When BeAl2S4 (space group No. 227) (temperature: 300, grain: 20) is calculated with Boltzmann equation in PET-MAD, on a structure that the potential relaxed and DFT didn't, the average κL at room temperature (MLIP, BTE) is 12.91 W/(m K), the largest principal value of the lattice thermal conductivity tensor at room temperature (machine learning interatomic potential, phonon BTE) is 12.91 W/(m K), the lowest principal lattice thermal conductivity (LTC) at room temperature from a phonon BTE calculation with a machine learning potential (MLP) is 12.91 W/(m K), the MLIP-based Boltzmann-transport lattice thermal conductivity anisotropy (highest/lowest direction) at room temperature is 1.00, the isotopically pure mean κL at room temperature (MLIP, BTE) is 13.01 W/(m K) and the MLIP-BTE average phonon linewidth normalized by frequency at room temperature is 0.97 %.